Computed values

Formula, Space group, System, Theory, Result, experiment
tetragonal ScAg2, No. 139, -, DFT-PBEsol, cell volume per atom 18.1 Å³ per atom, -
cubic SnSTe, No. 216, -, DFT-PBEsol, cell volume per atom 28.7 Å³ per atom, -
galena (PbS), -, at 2 gigapascals, DFT-r2SCAN, lattice constant a 5.911 angstrom; crystal density 7.695 g/cm^3; average nearest-neighbor distance 2.955 angstrom; distance from lead to the closest atom in its first coordination shell 2.955 angstrom; first-shell Pb bond distance (max.) 2.955 angstrom; ΔV/V -3.170 %, "PbS (galena, Fm-3m) at ambient pressure: a = 5.936 Å, density = 7.57 g/cm³ (X-ray cell)"
CuClBr, -, "sheet, on the lattice of NiClBr", DFT-PBE, net spin moment 0.30 μ_B/atom, -